Simulation summary

PET-OMAD-S (machine-learned potential) run on trigonal ordered HgS0.125Se0.875 (space group P3m1) finished: lowest zone-center optical phonon frequency (negative if imaginary) = 12.46 cm^-1
GGA-PBEsol run on B2PAs (space group P-4m2) finished: lowest zone-center optical phonon frequency (negative if imaginary) = 245.0 cm^-1
r²SCAN run on monoclinic ordered PbCdS1.5Te0.5 (space group Pm), +3% uniaxial strain along [010] finished: lowest zone-center optical phonon frequency (negative if imaginary) = 24.08 cm^-1, average ε∞ = 7.723, isotropically averaged refractive index n(λ → ∞) = 2.779
r²SCAN run on tetragonal NbCu3 (space group P4/nmm) finished: lowest zone-center optical phonon frequency (negative if imaginary) = 69.77 cm^-1
PET-MAD-S 1.6 (machine-learned potential) run on Li3Sc3Ag3Al2Ga (space group Imm2), +0.5% biaxial strain in the (001) plane finished: lowest zone-center optical phonon frequency (negative if imaginary) = 54.16 cm^-1
HSE06 run on L10 MnPd (remark: not the ground state) finished: lowest zone-center optical phonon frequency (negative if imaginary) = 187.6 cm^-1
r2SCAN+D3(BJ) run on trigonal TaPt2S3Se3 (space group P3m1), -0.8% uniaxial strain along [1-100] finished: lowest zone-center optical phonon frequency (negative if imaginary) = 21.48 cm^-1
r²SCAN run on trigonal SnSiC (space group P-3m1), +1.5% uniaxial strain along [1-100] finished: lowest zone-center optical phonon frequency (negative if imaginary) = 75.89 cm^-1